First-principles data

Task: estimate the HSE06 on r2SCAN geometries result for a Ga atom (bonded to 5 O; 3.91 Å from the defect) at interstitial H (charge -1; as H on metal; nearest metals Zn at 1.7 Å, Zn at 1.9 Å, In at 2.2 Å, Ga at 2.7 Å and Ga at 3.1 Å) in a-InGaZnO$_{4}$ model prepared by cooling at 3 K/ps (remark: such values missed their lab check; a learned potential made the glass; usually not the lowest form at this charge; includes a lasting rearrangement of the glass).
Answer: nuclear quadrupole coupling constant C_Q of ⁷¹Ga -17.3 MHz